{"compound": "dipalladium silicide", "space_group": "No. 189", "system": "site-exchange disorder, long-range order parameter 0.50, where 1 is ordered and 0 random", "method": "PBEsol", "remark": "the lattice partly rebuilt itself on relaxing; a cell changed shape, which a film might not allow", "typical Si–Si nearest-neighbor distance [angstrom]": 2.86, "typical shortest Si–Pd distance for each Si atom [angstrom]": 2.36, "typical Pd–Pd nearest-neighbor distance [angstrom]": 2.74}